First-principles data

Bi incorporated on the Te sublattice (BiTe) (site 2 of 2) in S₂SeTeW₂ (space group P3m1, no. 156) (1 out of 6) was studied in r2SCAN+rVV10, where its cell parameter a equals 3.272 Å, its c-axis lattice parameter equals 26.49 Å, its average distance from the impurity site to the 3 nearest atoms equals 2.888 Å and its lattice volume change on a per-atom basis equals 0.139 %.
A sheet of W2MoS4Te2 was studied in r²SCAN, where its cell parameter a equals 3.305 Å, its cell parameter along the b axis equals 17.07 Å and its height difference Δz between the highest and lowest atoms equals 3.531 Å.
Hf substituting for Zr in ZrPtGa (space group P-62c) (1 in 12) was studied in r²SCAN, where its cell parameter a equals 7.152 Å, its c-axis lattice parameter equals 7.119 Å, its average distance from the impurity site to the 15 nearest atoms equals 3.111 Å and its lattice volume change on a per-atom basis equals -0.154 %.
A (110) thin film of PtAuGa₂ intermetallic (roughly 9 angstroms thick, using the ordered phase's crystallographic axes) was studied in GGA-PBEsol, where its cell parameter a equals 5.836 Å, its cell parameter along the b axis equals 7.268 Å, its mean nearest-neighbour distance equals 2.492 Å and its height difference Δz between the highest and lowest atoms equals 7.643 Å.
Zn incorporated on the Pd sublattice (ZnPd) (next to 2 Ga, 2 In and 7 Pd) in Pd₈InGa₂ intermetallic (space group Immm, no. 71) (1 out of 24) was studied in r²SCAN, where its cell parameter a equals 4.077 Å, its cell parameter along the b axis equals 6.928 Å, its c-axis lattice parameter equals 12.05 Å, its average distance from the impurity site to the 11 nearest atoms equals 2.759 Å and its lattice volume change on a per-atom basis equals -0.354 %.
scandium aluminum germanide (ScAlGe) (space group P4/nmm, no. 129) was studied in r²SCAN, where its cell parameter a equals 3.876 Å, its c-axis lattice parameter equals 7.161 Å, its volumetric mass density equals 4.463 g cm⁻³, its mean nearest-neighbour distance equals 2.756 Å and its shortest interatomic distance equals 2.741 Å.
Within r²SCAN, HfZrAu₂ intermetallic (space group P4mm, no. 99) is found to have a cell parameter a of 3.518 Å and a c-axis lattice parameter of 6.336 Å.
strontium platinum aluminum silicide (SrPtAl₂Si) (space group Fmm2, no. 42) was studied in r²SCAN, where its cell parameter a equals 5.982 Å, its cell parameter along the b axis equals 5.983 Å, its c-axis lattice parameter equals 10.96 Å, its volumetric mass density equals 6.173 g cm⁻³, its mean nearest-neighbour distance equals 2.635 Å and its average distance between Al and its 8 nearest neighbours equals 2.791 Å.
Within r²SCAN, TiTaSb (space group I4/mmm) is found to have a cell parameter a of 4.034 Å and a c-axis lattice parameter of 14.33 Å.
Within GGA-PBEsol, Bi incorporated on the Sn sublattice (BiSn) in barium manganese tin oxide (Ba₃MnSn₂O₉) (space group P3̄m1, no. 164) (1 out of 4) is found to have a cell parameter a of 5.755 Å, a c-axis lattice parameter of 7.066 Å, an average distance from the impurity site to the 6 nearest atoms of 2.154 Å and a lattice volume change on a per-atom basis of 2.744 %.
Within r²SCAN, BaHOI (space group Pnma) is found to have a cell parameter a of 8.046 Å, a cell parameter along the b axis of 4.510 Å and a c-axis lattice parameter of 11.22 Å.
Within r2SCAN+rVV10, Pb₂Se₃Sn₂Te (space group Amm2, no. 38) is found to have a cell parameter a of 8.774 Å, a cell parameter along the b axis of 4.325 Å, a c-axis lattice parameter of 12.07 Å, a volumetric mass density of 7.367 g cm⁻³, a mean nearest-neighbour distance of 2.816 Å and an average distance between Pb and its 5 nearest neighbours of 3.070 Å.
Ca₂MgAg₄Al₃ intermetallic (space group P4̄m2, no. 115) was studied in GGA-PBEsol, where its cell parameter a equals 4.348 Å and its c-axis lattice parameter equals 11.04 Å.
Co substituting for Pb in alpha-PbO2 (space group Pbcn) (1 in 8) was studied in r²SCAN, where its cell parameter a equals 4.966 Å, its cell parameter along the b axis equals 5.923 Å, its c-axis lattice parameter equals 5.392 Å, its average distance from the impurity site to the 6 nearest atoms equals 1.990 Å and its lattice volume change on a per-atom basis equals -3.571 %.
Within rVV10, Ge₅Se₅Sn₃Te₃ (space group Pm, no. 6) is found to have a cell parameter a of 9.268 Å, a cell parameter along the b axis of 4.173 Å and a c-axis lattice parameter of 11.81 Å.
Within r²SCAN, beryllium copper iodide (BeCu₂I₄) (space group I4̄2m, no. 121) is found to have a cell parameter a of 6.056 Å and a c-axis lattice parameter of 11.33 Å.